initially bare ZrN(100), after adsorbing 2.4 O per nm², 0.84 nm² cell
functional: r2SCAN+rVV10
remark: a rebuilt layer, which a real surface needn't reach; from a provisional projection
initial mean ICOHP of intact Zr–N backbonds, surface Zr later bonded to 1 added O: -3.69 eV
mean ICOHP per intact Zr–N back bond in the modified surface, surface Zr carrying 1 added O: -3.21 eV